- monoclinic Sr2ZnNSb [P2_1/m]: r²SCAN lattice constant a 7.100 Å, unit cell dimension b 4.200 Å, lattice parameter c 8.844 Å
- Pt3Al [Pm-3m], Au substituting for Pt, 1 in 24: r²SCAN lattice constant a 3.896 Å, ⟨d⟩ from the doped site to its 12 NNs 2.782 Å, relative change in volume per atom 0.502 %
- orthorhombic CuCo6Pd [Amm2]: PBEsol lattice constant a 4.054 Å, unit cell dimension b 5.043 Å, lattice parameter c 8.708 Å, D_calc 9.767 g/cm^3, average nearest-neighbor distance 2.458 Å, average nearest-neighbor distance around Cu (CN = 12) 2.511 Å
- tetragonal Sc2HfIn3 [P4/mmm]: r²SCAN lattice constant a 3.176 Å, lattice parameter c 13.00 Å
- rhombohedral CdPbO3 [R-3], N_O center, substitution level 1/18: r²SCAN lattice constant a 5.689 Å, lattice parameter c 15.07 Å, ⟨d⟩ from the doped site to its 4 NNs 2.325 Å, relative change in volume per atom 0.698 %
- trigonal Ni4Cu3In3 [P-3m1], Zn_Cu center (6-fold site), substitution level 1/9: r²SCAN lattice constant a 4.146 Å, lattice parameter c 10.08 Å, ⟨d⟩ from the doped site to its 6 NNs 2.473 Å, relative change in volume per atom 0.373 %
- tetragonal Sc4SbTe3 [I4/mmm]: PBEsol lattice constant a 5.801 Å, lattice parameter c 11.63 Å
- cubic Sr2MoAlO6 [Fm-3m]: r²SCAN lattice constant a 7.735 Å
- rhombohedral YBiO3 [R3c]: HSE06 lattice constant a 6.055 Å, lattice parameter c 15.20 Å
- tetragonal TiNb2Ga2 [P4/mbm], Zr_Ti center, substitution level 1/6: r²SCAN lattice constant a 6.910 Å, lattice parameter c 3.512 Å, ⟨d⟩ from the doped site to its 4 NNs 2.767 Å, relative change in volume per atom 1.078 %
- Nb2VAu2 [I4/mmm], Mn substituting for V, 1 in 5: r²SCAN lattice constant a 3.292 Å, lattice parameter c 15.38 Å, ⟨d⟩ from the doped site to its 14 NNs 2.929 Å, relative change in volume per atom -0.727 %
- cubic K2MnF6 [Fm-3m]: r²SCAN lattice constant a 8.118 Å; vs experiment: a = 8.28 Å (cubic, K2PtCl6 type, X-ray diffraction)
- Ba4Ir2O9 [P-3m1], S substituting for O (5-fold site), 1 in 18: r²SCAN lattice constant a 5.891 Å, lattice parameter c 8.233 Å, average distance from the impurity site to its closest neighbour 2.331 Å, relative change in volume per atom 2.718 %
- tetragonal Co4Pt [I4/m]: PBEsol lattice constant a 5.658 Å, lattice parameter c 3.580 Å, D_calc 12.48 g/cm^3, average nearest-neighbor distance 2.450 Å, minimum atomic pair distance r_min 2.428 Å
- Au8Al [C2/m]: PBEsol lattice constant a 9.613 Å, unit cell dimension b 8.791 Å, lattice parameter c 3.896 Å, D_calc 17.64 g/cm^3, average nearest-neighbor distance 2.806 Å, lattice parameter β (conventional cell) 113.6 °
- L12 Fe3Ge, Re_Ge center, substitution level 1/8: r²SCAN (remark: doubtful) lattice constant a 3.665 Å, ⟨d⟩ from the doped site to its 12 NNs 2.618 Å, relative change in volume per atom -0.083 %
- Co2ZrGe2 [I4/mmm]: r²SCAN lattice constant a 3.794 Å, lattice parameter c 9.982 Å, D_calc 8.191 g/cm^3, average nearest-neighbor distance 2.418 Å, minimum atomic pair distance r_min 2.286 Å
- PbSnO3 [R-3c], In substituting for Sn, 1 in 6: r²SCAN lattice constant a 5.795 Å, lattice parameter c 14.07 Å, ⟨d⟩ from the doped site to its 6 NNs 2.161 Å, relative change in volume per atom 1.041 %
- orthorhombic YSc3Sb4 [Cmmm], Zr_Sc center (site 1 of 2), substitution level 1/12: r²SCAN lattice constant a 8.439 Å, unit cell dimension b 11.94 Å, lattice parameter c 4.214 Å, ⟨d⟩ from the doped site to its 6 NNs 2.923 Å, relative change in volume per atom -0.241 %
- AgBrCl, two-dimensional structure: r²SCAN lattice constant a 3.585 Å, unit cell dimension b 7.512 Å, out-of-plane distance between the outermost atoms 3.028 Å
- cubic perovskite BaNbO3 [Pm-3m], Sb_Nb center, substitution level 1/7: r²SCAN lattice constant a 4.143 Å, ⟨d⟩ from the doped site to its 6 NNs 2.231 Å, relative change in volume per atom 3.234 %
- tetragonal Mg2CuGaS4 [I-42m], P_S center, substitution level 1/16: r²SCAN lattice constant a 5.499 Å, lattice parameter c 10.96 Å, ⟨d⟩ from the doped site to its 4 NNs 2.381 Å, relative change in volume per atom 0.611 %
- Hf2VS4Te2, P_S center (next to 1 Hf and 2 V) in a sheet, substitution level 1/12: r²SCAN lattice constant a 3.563 Å, unit cell dimension b 19.28 Å, out-of-plane distance between the outermost atoms 3.729 Å, ⟨d⟩ from the doped site to its 3 NNs 2.411 Å, per-atom area change ΔA/A0 -0.533 %
- rhombohedral ordered In0.4Ga0.6As0.2Sb0.8 [R3m]: r²SCAN lattice constant a 4.393 Å, lattice parameter c 53.89 Å, D_calc 5.535 g/cm^3, average nearest-neighbor distance 2.633 Å, minimum atomic pair distance r_min 2.460 Å
- rhombohedral CaPtAl2 [R3m], Cd_Ca center, substitution level 1/8: r²SCAN lattice constant a 4.310 Å, lattice parameter c 15.73 Å, ⟨d⟩ from the doped site to its 11 NNs 3.182 Å, relative change in volume per atom -1.683 %
- Na2TiF6 [P-31m]: r²SCAN lattice constant a 5.352 Å, lattice parameter c 4.619 Å
- LaFeSi2 [R-3m]: PBEsol lattice constant a 3.912 Å, lattice parameter c 15.97 Å, D_calc 5.905 g/cm^3, average nearest-neighbor distance 2.517 Å, minimum atomic pair distance r_min 2.331 Å
- trigonal CaYNi2As2 [P-3m1]: r²SCAN lattice constant a 4.011 Å, lattice parameter c 8.049 Å
- tetragonal ordered BaHf0.5Ti0.5S3 [P4mm]: PBEsol lattice constant a 6.841 Å, lattice parameter c 4.924 Å, D_calc 4.997 g/cm^3, average nearest-neighbor distance 2.567 Å, average nearest-neighbor distance around Ti (CN = 6) 2.406 Å
- GaN, Re_Ga center, Re doping level: 4.17%: r²SCAN lattice constant a 3.196 Å, lattice parameter c 5.186 Å, ⟨d⟩ from the doped site to its 4 NNs 2.027 Å, relative change in volume per atom 0.883 %
- monoclinic Hf3SnS8 [P2/m]: r2SCAN+D3(BJ) lattice constant a 5.910 Å, unit cell dimension b 3.634 Å, lattice parameter c 12.65 Å, D_calc 5.564 g/cm^3, average nearest-neighbor distance 2.533 Å, lattice parameter β (conventional cell) 90.59 °
- trigonal MgMoF6 [P-31c]: r²SCAN lattice constant a 4.973 Å, lattice parameter c 9.468 Å